Calculated properties

1. Y2WO6 (space group P42/mnm): r2SCAN shifted to the HSE06 gap direct absorption onset at α = 1 μm⁻¹ 4.55 eV, calculated optical absorption onset relative to E_g 0.44 eV, direct absorption onset at α = 10 μm⁻¹ 4.87 eV, α_dir(589 nm) 0.00 per μm, ideal solar cell efficiency for a 0.5 μm thick absorber with direct absorption only 0.0 %
2. Ca2InBiAs (space group P21/m): r2SCAN+rVV10 second-order elastic constant C46 0.0 GPa
3. ScZr3Nb (space group P-1): r2SCAN ρλ product along the least favorable axis 24.4 ×10⁻¹⁶ Ω m²
4. CoReF6 (space group R-3): r2SCAN+U hole effective mass in the ab plane 16 m₀, hole effective mass along the c axis 12 m₀